Computed values

ZrNbC2 (R-3m), wavelength: 633, thickness: 10 by DFT-PBEsol → spectrally averaged (400–700 nm) volume-normalised absorption of a small nanosphere in water 10.2 μm² per μm³, spectrally averaged (700–1350 nm) volume-normalised absorption of a small nanosphere in water 11.8 μm² per μm³, average interband ε2 from 800 to 2500 nm 17.3
Ge4SeS3 (P-1) by r2SCAN+rVV10 → density 4.44 g/cc, signed distance to the hull of all other phases (positive above) 27 meV/atom, atomization energy per atom 3.78 eV/atom